Compound  Space group  Case  Theory  Remark  Result
tungsten (W)  #223  diffusion of interstitial C, under 1 bar each of CH4 and H2, as if the solution stayed dilute and no compound formed  PBEsol + harmonic transition-state theory on rescaled r²SCAN geometries and vibrations  the same calculation in r2SCAN missed its lab check on diffusivities  log10 P (permeability in atoms/m/s, T = 100 °C) -19.4; log10 P (permeability in atoms/m/s, T = 400 °C) 1.7; log10 P (permeability in atoms/m/s, T = 800 °C) 11.7
Ti$_{2}$AlC  #194  diffusion of interstitial F, in the fastest direction, within the (001) plane, under 1 bar each of HF and H2, as if the solution stayed dilute and no compound formed  r²SCAN + harmonic transition-state theory  not checked against measurements; one saddle of the network is mostly a move of host atoms, with an assumed prefactor; beyond the dilute limit, so only a formal value  log10 P (permeability in atoms/m/s, T = 100 °C) 11.2; log10 P (permeability in atoms/m/s, T = 400 °C) 14.2
zirconium disilicide (ZrSi$_{2}$)  #63  diffusion of interstitial S, at rest S takes a site of Si and pushes that atom out, in the fastest direction, along [100], under 1 bar each of H2S and H2, as if the solution stayed dilute and no compound formed  RPBE + harmonic transition-state theory on rescaled r²SCAN geometries and vibrations  not checked against measurements; one saddle of the network is mostly a move of host atoms, with an assumed prefactor  log10 P (permeability in atoms/m/s, T = 100 °C) -40.9; log10 P (permeability in atoms/m/s, T = 400 °C) -13.8; log10 P (permeability in atoms/m/s, T = 800 °C) -1.2
tantalum disilicide (TaSi$_{2}$)  #180  diffusion of interstitial O, in the fastest direction, within the (001) plane, under 1 bar of O2, as if the solution stayed dilute and no compound formed  PBEsol + harmonic transition-state theory on rescaled r²SCAN geometries and vibrations  not checked against measurements; reaching this path from the most stable site may cost more  log10 P (permeability in atoms/m/s, T = 100 °C) 11.8; log10 P (permeability in atoms/m/s, T = 400 °C) 14.4; log10 P (permeability in atoms/m/s, T = 800 °C) 15.7
Nb$_{4}$N$_{3}$  #139  diffusion of interstitial O, at rest O takes a site of N and pushes that atom out, in the fastest direction, within the (001) plane, under 1 bar each of H2O and H2, as if the solution stayed dilute and no compound formed  r²SCAN + harmonic transition-state theory  not checked against measurements; the lowest interstitial has a host atom off its site, which may take a high barrier to reach; in the undisturbed crystal it would dissolve less, bind to vacancies more strongly and perhaps move faster; one saddle of the network is mostly a move of host atoms, with an assumed prefactor; a lower path may have been missed; reaching this path from the most stable site may cost more; beyond the dilute limit, so only a formal value  log10 P (permeability in atoms/m/s, T = 100 °C) -19.8; log10 P (permeability in atoms/m/s, T = 400 °C) -1.8; log10 P (permeability in atoms/m/s, T = 800 °C) 6.7
tungsten carbide (WC)  #187  diffusion of interstitial Cl, at rest Cl takes a site of C and pushes that atom out, in the fastest direction, nearly isotropic, under 1 bar of Cl2, as if the solution stayed dilute and no compound formed  RPBE + harmonic transition-state theory on rescaled r²SCAN geometries and vibrations  not checked against measurements; the small cell strains the interstitial, raising its energy; the small cell strains the saddle, raising its energy; a lower path may have been missed  log10 P (permeability in atoms/m/s, T = 100 °C) -162.3; log10 P (permeability in atoms/m/s, T = 400 °C) -82.1; log10 P (permeability in atoms/m/s, T = 800 °C) -44.8
dinickel silicide (Ni$_{2}$Si)  #62  diffusion of interstitial P, at rest P takes a site of Si and pushes that atom out, in the fastest direction, along [010], under 1 bar each of PH3 and H2, as if the solution stayed dilute and no compound formed  RPBE + harmonic transition-state theory on rescaled r²SCAN geometries and vibrations  not checked against measurements; the lowest interstitial has a host atom off its site, which may take a high barrier to reach; in the undisturbed crystal it would dissolve less, bind to vacancies more strongly and perhaps move faster; the small cell strains the saddle, raising its energy; reaching this path from the most stable site may cost more  log10 P (permeability in atoms/m/s, T = 100 °C) -28.3; log10 P (permeability in atoms/m/s, T = 400 °C) -5.4; log10 P (permeability in atoms/m/s, T = 800 °C) 5.4
titanium carbide (TiC)  #225  diffusion of interstitial Ar, at rest Ar takes a site of C and pushes that atom out, under 1 bar of Ar, as if the solution stayed dilute and no compound formed  PBEsol + harmonic transition-state theory on rescaled r²SCAN geometries and vibrations  not checked against measurements; the lowest interstitial has a host atom off its site, which may take a high barrier to reach; the small cell strains the saddle, raising its energy; a lower path may have been missed  log10 P (permeability in atoms/m/s, T = 100 °C) -172.1; log10 P (permeability in atoms/m/s, T = 400 °C) -88.0; log10 P (permeability in atoms/m/s, T = 800 °C) -48.9
NbN  P-6m2  Cl migration by the interstitial mechanism, at rest Cl takes a site of N and pushes that atom out, in the fastest direction, along [001], under 1 bar of Cl2, as if the solution stayed dilute and no compound formed  r²SCAN+rVV10 + harmonic transition-state theory on rescaled r²SCAN geometries and vibrations  not checked against measurements; the small cell strains the interstitial, raising its energy; the small cell strains the saddle, raising its energy; a lower path may have been missed; reaching this path from the most stable site may cost more  log10 P (permeability in atoms/m/s, T = 100 °C) -139.1; log10 P (permeability in atoms/m/s, T = 400 °C) -69.2; log10 P (permeability in atoms/m/s, T = 800 °C) -36.8
TiSi2  Cmcm  B migration by the interstitial mechanism, on the way B takes a site of Si and pushes that atom out, in the fastest direction, along [001], under 1 bar each of B2H6 and H2, as if the solution stayed dilute and no compound formed  PBEsol + harmonic transition-state theory on rescaled r²SCAN geometries and vibrations  not checked against measurements; one hop wasn't confirmed by a DFT saddle, so a barrier may be higher; reaching this path from the most stable site may cost more  log10 P (permeability in atoms/m/s, T = 100 °C) -19.7; log10 P (permeability in atoms/m/s, T = 400 °C) 1.2; log10 P (permeability in atoms/m/s, T = 800 °C) 11.1
pentatitanium trisilicide (Ti$_{5}$Si$_{3}$)  #193  diffusion of interstitial Ar, in the fastest direction, along [001], under 1 bar of Ar, as if the solution stayed dilute and no compound formed  RPBE + harmonic transition-state theory on rescaled r²SCAN geometries and vibrations  not checked against measurements; one saddle of the network is mostly a move of host atoms, with an assumed prefactor  log10 P (permeability in atoms/m/s, T = 100 °C) -84.0; log10 P (permeability in atoms/m/s, T = 400 °C) -40.1; log10 P (permeability in atoms/m/s, T = 800 °C) -19.7
Ni$_{2}$Al$_{3}$  #164  diffusion of interstitial Cl, in the fastest direction, within the (001) plane, under 1 bar each of HCl and H2, as if the solution stayed dilute and no compound formed  r²SCAN+rVV10 + harmonic transition-state theory on rescaled r²SCAN geometries and vibrations  not checked against measurements; the lowest interstitial has a host atom off its site, which may take a high barrier to reach; in the undisturbed crystal it would dissolve less, bind to vacancies much more strongly and perhaps move faster; one hop wasn't confirmed by a DFT saddle, so a barrier may be higher; reaching this path from the most stable site may cost more  log10 P (permeability in atoms/m/s, T = 100 °C) -35.0; log10 P (permeability in atoms/m/s, T = 400 °C) -11.6; log10 P (permeability in atoms/m/s, T = 800 °C) -0.7
Ru$_{2}$Al$_{3}$  #139  diffusion of interstitial S, in the fastest direction, within the (001) plane, under 1 bar each of H2S and H2, as if the solution stayed dilute and no compound formed  r²SCAN + harmonic transition-state theory  not checked against measurements  log10 P (permeability in atoms/m/s, T = 100 °C) -45.8; log10 P (permeability in atoms/m/s, T = 400 °C) -16.9; log10 P (permeability in atoms/m/s, T = 800 °C) -3.3
nickel monosilicide (NiSi)  #62  diffusion of interstitial P, at rest P takes a site of Si and pushes that atom out, in the fastest direction, along [010], under 1 bar of P2, as if the solution stayed dilute and no compound formed  PBEsol + harmonic transition-state theory on rescaled r²SCAN geometries and vibrations  not checked against measurements; the lowest interstitial has a host atom off its site, which may take a high barrier to reach; in the undisturbed crystal it would dissolve less, bind to vacancies much more strongly and perhaps move faster; one saddle of the network is mostly a move of host atoms, with an assumed prefactor; reaching this path from the most stable site may cost more  log10 P (permeability in atoms/m/s, T = 100 °C) -22.1; log10 P (permeability in atoms/m/s, T = 400 °C) -4.7; log10 P (permeability in atoms/m/s, T = 800 °C) 3.5
Ta$_{2}$AlC  #194  diffusion of interstitial N, in the fastest direction, within the (001) plane, under 1 bar each of NH3 and H2, as if the solution stayed dilute and no compound formed  r²SCAN + harmonic transition-state theory  not checked against measurements; one saddle of the network is mostly a move of host atoms, with an assumed prefactor; beyond the dilute limit, so only a formal value  log10 P (permeability in atoms/m/s, T = 100 °C) -1.4; log10 P (permeability in atoms/m/s, T = 400 °C) 9.7; log10 P (permeability in atoms/m/s, T = 800 °C) 15.1